LAK ΔSCF on r²SCAN geometries run on InGaZnO4 in a low-density amorphous state at 5.53 g/cm³, Zn atom (neighbours O at 1.90, 1.94 and 2.23 Å; H at 1.60 Å; nearest metal Zn at 2.84 Å; 1.6 Å from the defect) at interstitial H (charge -1; as H on metal; nearest metals Zn at 1.6 Å, Zn at 2.0 Å, Zn at 2.6 Å, Ga at 3.1 Å and Ga at 3.2 Å) (remark: not checked against measurements; a learned potential made the glass; usually not the lowest form at this charge; without the cell's charged background, about 0.2 eV higher per unit of positive charge) finished: Zn 2p core-level shift (CLS) from the mean Zn binding energy in the pristine film = -0.39 eV
r²SCAN ΔSCF run on a-InGaZnO (In:Ga:Zn = 1:1:4), Zn atom (neighbours O at 1.96, 1.96, 1.97 and 2.03 Å; nearest metal Zn at 2.87 Å), quenched, defect-free, sample ID 3 (remark: not checked against measurements; a learned potential made the glass) finished: Zn 2p core-level shift (CLS) from the mean Zn binding energy in the pristine film = -0.03 eV